Calculated properties

optB88-vdW//rev-vdW-DF2 run on Si2H6* + F* → SiH3SiH2* + HF* on the Si-terminated (021) surface of ZrSi2, indexed with axes c < a < b (remark: not checked against measurements; a pose with a barely broken bond is lower) finished: reaction energy for separately adsorbed reactants and products = 0.33 eV
CCSD(T) with measured sublimation enthalpies and rev-vdW-DF2's formation energy of the solid run on the reaction Al(CH3)3(g) + RuO4(g) → RuAl(s) + 3 CO(g) + 9/2 H2(g) + 1/2 O2(g) finished: ΔrH(298 K) = -2.06 eV
RPBE//rev-vdW-DF2 run on SiH3CH3 at Ni-terminated Ni2Si(100) (δ phase, b < a < c axis convention) precovered by 13.4 Si per nm², in-plane cell area 1.05 nm² (remark: the same calculation in rev-vdW-DF2 missed its lab check on clean surfaces; it may split as it lands; it binds differently on the clean surface) finished: weakening of adsorption relative to the clean surface (positive if weaker) = 1.24 eV
PW6B95-D3(BJ)//ωB97X-D3(BJ) run on the gas-phase protolysis GeH2F2 + HF → GeHF3 + H2 (remark: the same calculation in ωB97M-V missed its lab check on activation energies) finished: ΔH‡(298 K) relative to separated reactants on the singlet surface = 133.5 kJ mol⁻¹